1. S_Al at the Σ3 (112)[1-10] STGB in CsCl-type IrAl, one solute atom per 0.88 nm²: DFT (r2SCAN) (remark: not checked against measurements) lowest segregation energy, referenced to a substitutional site in bulk IrAl (negative values favour segregation) -1.53 eV